[HSE06] SrMg₂P₂ (P3̄m1): computed E_gap = 2.11 eV
[HSE06] PbCuSF (P4/nmm): computed E_gap = 1.90 eV